First-principles data

| Formula | Symmetry | Theory | Remark | Energy of formation [eV per atom] |
|---|---|---|---|---|
| SnSiO₃ | #155 | SevenNet-0 (machine-learned potential) | - | -1.7 |
| ordered Hf₁.₅Ti₀.₅NbN₃ | #164 | LAK | doubtful: it includes the strain energy of another functional's geometry | -1.5 |
| Ba₃HfPb₂O₉ | #123 | DFT (PBEsol) | - | -2.3 |
| ordered Sn₀.₆₂₅Ge₀.₃₇₅ | #8 | PET-OMat-S (machine-learned potential) | - | 0.0 |